tetragonal CaAu4Cd2 (100) (I4/mmm), 10.6 Å thin film by HSE12 (remark: doubtful) -> density of states within about 0.2 eV of the Fermi level 0.316 states/eV per atom
MnCo5Ga4 (P4/mmm) by r2SCAN+rVV10 (remark: doubtful) -> density of states within about 0.2 eV of the Fermi level 0.358 states/eV per atom, spin polarisation near the Fermi level 13.10 %, largest spin moment on one atom 3.352 μB
tetragonal SrMg4 (110) (I4/m), 10.2 Å thin film by HISS -> density of states within about 0.2 eV of the Fermi level 0.649 states/eV per atom
tetragonal SrRuZnP (P4/nmm) by r2SCAN+D3(BJ)-ATM -> density of states within about 0.2 eV of the Fermi level 0.409 states/eV per atom
Rh2Sn (Pnma), (110) surface, 10.0 Å film by rev-vdW-DF2 -> density of states within about 0.2 eV of the Fermi level 0.918 states/eV per atom
CaLa4Au5, (110) film, about 10 Å thick ({110} on the underlying cubic axes) by DFT (PBEsol) -> density of states within about 0.2 eV of the Fermi level 0.841 states/eV per atom
hexagonal NbMnAs (10-10) (P-62m), 22.3 Å thin film by r2SCAN meta-GGA (remark: not the ground state) -> density of states within about 0.2 eV of the Fermi level 0.661 states/eV per atom, spin polarisation near the Fermi level -8.60 %, largest spin moment on one atom 4.171 μB
tetragonal MoRh4Pt4 (100) (I4/mmm), 4.1 Å thin film by r2SCAN+SOC -> density of states within about 0.2 eV of the Fermi level 1.568 states/eV per atom